| Crystal | Symmetry | Case | Method | Remark | Substitution energy [eV] |
|---|---|---|---|---|---|
| InGa2AsSb2 | P3m1, #156 | Si-for-Ga substitution (site 2 of 4), 1 in 12 | WC | doubtful: it includes the strain energy of another functional's geometry | 1.1 |
| tetragonal Ru2Ge3 | - | Ag-for-Ru substitution (site 1 of 3), 1 in 16 | HSE06 hybrid DFT | doubtful: it includes the strain energy of another functional's geometry | 4.3 |
| GeTe | - | Br substituting for Te (2-fold site) in a sheet, 1 in 16 | DFT (PBEsol) | doubtful | -0.3 |
| InAl4BAs6 | P3m1, #156 | Zn-for-In substitution, 1 in 4 | MACE-MPA-0 (machine-learned potential) | - | -0.4 |
| WTi2VO8 | Cmmm, #65 | P-for-O substitution (next to 2 Ti and 1 V), 1 in 16 | DFT (PBEsol) | not the ground state | 6.4 |
| ZrNi5As | P4/mmm, #123 | Sn-for-As substitution, 1 in 4 | HSE06 hybrid DFT | - | 1.1 |
| Sn5Ge5Si6 | P3m1, #156 | In-for-Ge substitution (site 5 of 5), 1 in 15 | r2SCAN meta-GGA | - | 0.1 |
| TiRh3 | Pm-3m | Cu substituting for Rh, 1 in 24 | r2SCAN meta-GGA | - | 0.5 |